compound  case  theory  remark  initial-state O 1s binding-energy shift (relative to its element's mean in the defect-free film) [eV]  initial-state O 1s binding-energy shift (relative to the same atom without the defect) [eV]
amorphous In-Ga-Zn oxide (In:Ga:Zn = 2:1:3)  O atom (neighbours Zn at 1.94 Å (which has 4 O), Ga at 1.96 Å (5 O), Zn at 2.03 Å (4 O), Zn at 2.06 Å (5 O); 3.04 Å from the defect) at an O vacancy holding one H (charge +1; as H on metal; the missing O was bonded to 1 In and 2 Zn; nearest metals Zn at 1.8 Å, In at 2.0 Å, Zn at 2.6 Å, Zn at 3.4 Å and Zn at 3.4 Å)  DFT-r2SCAN  not checked against measurements; a learned potential made the glass; without the cell's charged background, about 0.2 eV higher per unit of positive charge; with the core hole its sign may differ  0.78  0.27